Simulation summary

4H-SiC (space group P63mc), Si on C's site next to a vacancy of C, 4H polytype, charge -1, spin 1/2, on the quasi-cubic site of C and the quasi-cubic site of C, about C1 symmetry, nucleus: C with 4 Si at 1.86 to 1.92 Å, 4.77 Å from the atom with the most spin
functional: DFT-HSE06
isotropic ¹³C hyperfine coupling a: 11.9 MHz
axial ¹³C hyperfine coupling b (A∥ = a + 2b): 3.00 MHz
net spin on the atom (in its Voronoi cell): 0.026 electrons
net s spin on the atom (in its PAW sphere): 0.002 electrons
net p spin on the atom (in its PAW sphere): 0.015 electrons